First-principles data

| Formula | System | Functional | Remark | Result |
|---|---|---|---|---|
| the reaction CH3CH* → CH3C* + H* on Al/Sc-terminated Al3Sc(111) | - | harmonic transition-state theory on rev-vdW-DF2 | this method missed its lab check on barriers | log10 of the rate constant of the forward reaction in s⁻¹ at 200 °C 1.4; log10 of the rate constant of the forward reaction in s⁻¹ at 300 °C 3.6; log10 of the rate constant of the forward reaction in s⁻¹ at 400 °C 5.1; log₁₀(k_−1/s⁻¹), reverse step, per site with θ = 1 for each reacting adsorbate, T = 300 °C 7.2 |
| reaction Ni(dmap)* + H* → Ni* + Hdmap* on Ni-terminated δ-Ni2Si(100) (axes b < a < c) | Hdmap: 1-dimethylamino-2-propanol, dmap: 1-dimethylamino-2-propoxide | harmonic transition-state theory on rev-vdW-DF2 | this method missed its lab check on barriers; the saddle is only one stage's, and another may be higher; DFT didn't follow the whole path | base-10 logarithm of the per-site forward rate constant in s⁻¹ at 200 °C and unit coverages -0.5; base-10 logarithm of the per-site forward rate constant in s⁻¹ at 300 °C and unit coverages 1.9; base-10 logarithm of the per-site forward rate constant in s⁻¹ at 400 °C and unit coverages 3.6; log₁₀(k_−1/s⁻¹), reverse step, per site with θ = 1 for each reacting adsorbate, T = 300 °C 5.5 |
| dissociation of adsorbed MoO₂Br₂ into adsorbed MoOBr₂ and O on Mo(111) | - | harmonic transition-state theory on r2SCAN+rVV10//rev-vdW-DF2 | the same calculation in rev-vdW-DF2 missed its lab check on barriers; it probably has a faster way to split | log10 of the rate constant of the forward reaction in s⁻¹ at 200 °C 4.0; log10 of the rate constant of the forward reaction in s⁻¹ at 300 °C 5.6; log10 of the rate constant of the forward reaction in s⁻¹ at 400 °C 6.7; log₁₀(k_−1/s⁻¹), reverse step, per site with θ = 1 for each reacting adsorbate, T = 300 °C 5.7; log10 of the reactive sticking probability at 300 °C 0.0 |
| surface decomposition of HCHO* to CH₂* + O* on the Al termination of θ-CuAl₂(001) | - | harmonic transition-state theory on rev-vdW-DF2 | this method missed its lab check on barriers | log10 of the rate constant of the forward reaction in s⁻¹ at 200 °C 7.3; log10 of the rate constant of the forward reaction in s⁻¹ at 300 °C 8.4; log10 of the rate constant of the forward reaction in s⁻¹ at 400 °C 9.3; log₁₀(k_−1/s⁻¹), reverse step, per site with θ = 1 for each reacting adsorbate, T = 300 °C -6.9; log10 of the reactive sticking probability at 300 °C 0.0 |
| H₂* → 2 H* on N/Ti-terminated TiN(100) | - | harmonic transition-state theory on rev-vdW-DF2 | this method missed its lab check on barriers | log10 of the rate constant of the forward reaction in s⁻¹ at 200 °C 2.6; log10 of the rate constant of the forward reaction in s⁻¹ at 300 °C 4.2; log10 of the rate constant of the forward reaction in s⁻¹ at 400 °C 5.2; log₁₀(k_−1/s⁻¹), reverse step, per site with θ = 1 for each reacting adsorbate, T = 300 °C 9.9; log10 of the reactive sticking probability at 300 °C -9.1 |
| the reaction MoF6* + Si* → MoF5* + SiF* on Si-terminated tetragonal MoSi2(112) | - | harmonic transition-state theory on RPBE//rev-vdW-DF2 | the surface itself rearranges; a lower path, on which other bonds change too, may exist; only an estimate, as no saddle converged | base-10 logarithm of the per-site forward rate constant in s⁻¹ at 200 °C and unit coverages -22.6; base-10 logarithm of the per-site forward rate constant in s⁻¹ at 300 °C and unit coverages -16.7; base-10 logarithm of the per-site forward rate constant in s⁻¹ at 400 °C and unit coverages -12.5; log₁₀(k_−1/s⁻¹), reverse step, per site with θ = 1 for each reacting adsorbate, T = 300 °C -17.4 |
| H loss from adsorbed Mo(NH₃)Cl₃ to give Mo(NH₂)Cl₃* and H* on β-Mo₂N(001) with Mo/N termination | - | harmonic transition-state theory on RPBE//rev-vdW-DF2 | - | log10 of the rate constant of the forward reaction in s⁻¹ at 200 °C 2.5; log10 of the rate constant of the forward reaction in s⁻¹ at 300 °C 4.2; log10 of the rate constant of the forward reaction in s⁻¹ at 400 °C 5.3; log₁₀(k_−1/s⁻¹), reverse step, per site with θ = 1 for each reacting adsorbate, T = 300 °C -1.0 |
| dissociation of adsorbed SiHF into adsorbed SiH and F on Rh(111) | - | harmonic transition-state theory on RPBE//rev-vdW-DF2 | - | log10 of the rate constant of the forward reaction in s⁻¹ at 200 °C -0.6; log10 of the rate constant of the forward reaction in s⁻¹ at 300 °C 1.7; log10 of the rate constant of the forward reaction in s⁻¹ at 400 °C 3.3; log₁₀(k_−1/s⁻¹), reverse step, per site with θ = 1 for each reacting adsorbate, T = 300 °C 12.0 |
| reaction HiPr-amd* → iPr-amd* + H* on Al/Ni-terminated NiAl(110) | HiPr-amd: N,N'-diisopropylacetamidine, iPr-amd: N,N'-diisopropylacetamidinate | harmonic transition-state theory on r2SCAN+rVV10//rev-vdW-DF2 | the same calculation in rev-vdW-DF2 missed its lab check on barriers | log10 of the rate constant of the forward reaction in s⁻¹ at 200 °C 8.2; log10 of the rate constant of the forward reaction in s⁻¹ at 300 °C 8.9; log10 of the rate constant of the forward reaction in s⁻¹ at 400 °C 9.4; log₁₀(k_−1/s⁻¹), reverse step, per site with θ = 1 for each reacting adsorbate, T = 300 °C 5.1; log10 of the reactive sticking probability at 300 °C 0.0 |
| dissociation of adsorbed AlH(CH₃)₂Cl into adsorbed AlH(CH₃)Cl and CH₃ on the Al-terminated RuAl(100) surface | - | harmonic transition-state theory on r2SCAN+rVV10//rev-vdW-DF2 | the same calculation in rev-vdW-DF2 missed its lab check on barriers; a lower path, on which other bonds change too, may exist | log10 of the rate constant of the forward reaction in s⁻¹ at 200 °C -2.7; log10 of the rate constant of the forward reaction in s⁻¹ at 300 °C 0.3; log10 of the rate constant of the forward reaction in s⁻¹ at 400 °C 2.4; log₁₀(k_−1/s⁻¹), reverse step, per site with θ = 1 for each reacting adsorbate, T = 300 °C 0.1 |
| Si(CH₃)₃* fragmentation step giving Si(CH₃)₂* + CH₃* on an Ni(111) slab | - | harmonic transition-state theory on optB88-vdW//rev-vdW-DF2 | the same calculation in rev-vdW-DF2 missed its lab check on barriers | log10 of the rate constant of the forward reaction in s⁻¹ at 200 °C 8.1; log10 of the rate constant of the forward reaction in s⁻¹ at 300 °C 8.8; log10 of the rate constant of the forward reaction in s⁻¹ at 400 °C 9.2; log₁₀(k_−1/s⁻¹), reverse step, per site with θ = 1 for each reacting adsorbate, T = 300 °C 7.6 |
| reaction Cu(dmap)* + O* → Cu(CH3N(CH3)CH2C(CH3)O)* + OH* on Cu(111) | dmap: 1-dimethylamino-2-propoxide | harmonic transition-state theory on optB88-vdW//rev-vdW-DF2 | the same calculation in rev-vdW-DF2 missed its lab check on barriers | base-10 logarithm of the per-site forward rate constant in s⁻¹ at 200 °C and unit coverages 3.9; base-10 logarithm of the per-site forward rate constant in s⁻¹ at 300 °C and unit coverages 5.5; base-10 logarithm of the per-site forward rate constant in s⁻¹ at 400 °C and unit coverages 6.7; log₁₀(k_−1/s⁻¹), reverse step, per site with θ = 1 for each reacting adsorbate, T = 300 °C 1.5 |
| reaction Ru(chd)(CO)3* → Ru(chd)(CO)2* + CO* on Ru(0001) precovered with 7.5 O per nm² | 1.59 nm² cell, chd: 1,3-cyclohexadiene | harmonic transition-state theory on RPBE//rev-vdW-DF2 | may be too fast, as any rise to the separated fragments isn't counted | log10 of the rate constant of the forward reaction in s⁻¹ at 200 °C 7.9; log10 of the rate constant of the forward reaction in s⁻¹ at 300 °C 8.8; log10 of the rate constant of the forward reaction in s⁻¹ at 400 °C 9.4; decadic logarithm of the reactive sticking coefficient at 300 °C in the absence of blocking by the layer -12.0 |
| dissociation of adsorbed CH₃NHCHCH₂ into adsorbed CH₃NHCCH₂ and H on Co(0001) | - | harmonic transition-state theory on r2SCAN+rVV10//rev-vdW-DF2 | the same calculation in rev-vdW-DF2 missed its lab check on barriers | log10 of the rate constant of the forward reaction in s⁻¹ at 200 °C 8.8; log10 of the rate constant of the forward reaction in s⁻¹ at 300 °C 9.6; log10 of the rate constant of the forward reaction in s⁻¹ at 400 °C 10.2; log₁₀(k_−1/s⁻¹), reverse step, per site with θ = 1 for each reacting adsorbate, T = 300 °C 7.7; log10 of the reactive sticking probability at 300 °C 0.0 |
| dissociation of adsorbed CH₃NHC into adsorbed CH₃NC and H on Ir(111) | - | harmonic transition-state theory on r2SCAN+rVV10//rev-vdW-DF2 | the same calculation in rev-vdW-DF2 missed its lab check on barriers | log10 of the rate constant of the forward reaction in s⁻¹ at 200 °C 0.1; log10 of the rate constant of the forward reaction in s⁻¹ at 300 °C 2.1; log10 of the rate constant of the forward reaction in s⁻¹ at 400 °C 3.6; log₁₀(k_−1/s⁻¹), reverse step, per site with θ = 1 for each reacting adsorbate, T = 300 °C 3.2 |
| dissociation of H from adsorbed SiHOC(CH₃)(CHC(CH₃)(O)), leaving SiOC(CH₃)(CHC(CH₃)(O))* with H* also adsorbed, on the Ni/Si-terminated (111) facet of NiSi | - | harmonic transition-state theory on r2SCAN+rVV10//rev-vdW-DF2 | the same calculation in rev-vdW-DF2 missed its lab check on barriers; the saddle has no imaginary mode on a rigid slab; the saddle is mainly another motion than the bond's breaking | log10 of the rate constant of the forward reaction in s⁻¹ at 200 °C 7.9; log10 of the rate constant of the forward reaction in s⁻¹ at 300 °C 8.6; log10 of the rate constant of the forward reaction in s⁻¹ at 400 °C 9.1 |
| Br atom transfer from adsorbed TiBr₄ to the Si-terminated C54-TiSi₂(111) surface, leaving TiBr₃* | - | harmonic transition-state theory on RPBE//rev-vdW-DF2 | the reactant is unbound in this method, so this means little | log10 of the rate constant of the forward reaction in s⁻¹ at 200 °C 10.9; log10 of the rate constant of the forward reaction in s⁻¹ at 300 °C 11.2; log10 of the rate constant of the forward reaction in s⁻¹ at 400 °C 11.4 |
| NH_ads → H_ads + N_ads on TaSi₂(101̄2), Si-terminated | - | harmonic transition-state theory on RPBE//rev-vdW-DF2 | the surface itself rearranges | log10 of the rate constant of the forward reaction in s⁻¹ at 200 °C -1.3; log10 of the rate constant of the forward reaction in s⁻¹ at 300 °C 1.3; log10 of the rate constant of the forward reaction in s⁻¹ at 400 °C 3.1; log₁₀(k_−1/s⁻¹), reverse step, per site with θ = 1 for each reacting adsorbate, T = 300 °C 2.9 |
| SiH₃OCH₃(ads) → SiH₂OCH₃(ads) + H(ads) on Si-terminated NbSi₂(101̄2) | - | harmonic transition-state theory on r2SCAN+rVV10//rev-vdW-DF2 | the same calculation in rev-vdW-DF2 missed its lab check on barriers | log10 of the rate constant of the forward reaction in s⁻¹ at 200 °C 13.0; log10 of the rate constant of the forward reaction in s⁻¹ at 300 °C 13.1; log10 of the rate constant of the forward reaction in s⁻¹ at 400 °C 13.1; log10 of the reactive sticking probability at 300 °C 0.0 |
| the reaction CH2NH* → CH2* + NH* on Ru/Si-terminated CsCl-type RuSi(110) | - | harmonic transition-state theory on r2SCAN+rVV10//rev-vdW-DF2 | the same calculation in rev-vdW-DF2 missed its lab check on barriers | log10 of the rate constant of the forward reaction in s⁻¹ at 200 °C -1.1; log10 of the rate constant of the forward reaction in s⁻¹ at 300 °C 1.5; log10 of the rate constant of the forward reaction in s⁻¹ at 400 °C 3.3; log₁₀(k_−1/s⁻¹), reverse step, per site with θ = 1 for each reacting adsorbate, T = 300 °C -0.6; log10 of the reactive sticking probability at 300 °C -4.9 |
| Al(CH₃)₃Cl(a) + WCl₄(a) → Al(CH₃)₂Cl(a) + W(CH₃)Cl₄(a) on a W(110) surface | - | harmonic transition-state theory on optB88-vdW//rev-vdW-DF2 | the same calculation in rev-vdW-DF2 missed its lab check on barriers; a bond is so stretched that an adsorbate may be little more than its pieces; the barrier may be far too high, as the path may not begin at the reactant's lowest pose; the path may not begin at the reactant's pose; only an estimate, as no saddle converged | base-10 logarithm of the per-site forward rate constant in s⁻¹ at 200 °C and unit coverages -2.0; base-10 logarithm of the per-site forward rate constant in s⁻¹ at 300 °C and unit coverages 0.8; base-10 logarithm of the per-site forward rate constant in s⁻¹ at 400 °C and unit coverages 2.8 |
| the reaction MoO(OH)Cl2* → MoOCl2* + OH* on Si-terminated Mo5Si3(110) | - | harmonic transition-state theory on optB88-vdW//rev-vdW-DF2 | the same calculation in rev-vdW-DF2 missed its lab check on barriers; a bond is so stretched that an adsorbate may be little more than its pieces; the barrier may be far too high, as the path may not begin at the reactant's lowest pose; no saddle, as the path falls straight to the products | log10 of the rate constant of the forward reaction in s⁻¹ at 200 °C 6.7; log10 of the rate constant of the forward reaction in s⁻¹ at 300 °C 7.6; log10 of the rate constant of the forward reaction in s⁻¹ at 400 °C 8.3 |
| elementary step AlH₂Cl* → AlHCl* + H* at the Al/Co-terminated (110) surface of CoAl | - | harmonic transition-state theory on optB88-vdW//rev-vdW-DF2 | the same calculation in rev-vdW-DF2 missed its lab check on barriers | log10 of the rate constant of the forward reaction in s⁻¹ at 200 °C 13.0; log10 of the rate constant of the forward reaction in s⁻¹ at 300 °C 13.1; log10 of the rate constant of the forward reaction in s⁻¹ at 400 °C 13.1; log₁₀(k_−1/s⁻¹), reverse step, per site with θ = 1 for each reacting adsorbate, T = 300 °C 11.6; log10 of the reactive sticking probability at 300 °C 0.0 |
| loss of N(CH₃)₃ from surface-bound AlH₂(N(CH₃)₃), giving AlH₂* + N(CH₃)₃*, on Al/Rh-terminated RhAl(110) | - | harmonic transition-state theory on r2SCAN+rVV10//rev-vdW-DF2 | the same calculation in rev-vdW-DF2 missed its lab check on barriers | log10 of the rate constant of the forward reaction in s⁻¹ at 200 °C 4.7; log10 of the rate constant of the forward reaction in s⁻¹ at 300 °C 6.3; log10 of the rate constant of the forward reaction in s⁻¹ at 400 °C 7.4; log₁₀(k_−1/s⁻¹), reverse step, per site with θ = 1 for each reacting adsorbate, T = 300 °C 8.2 |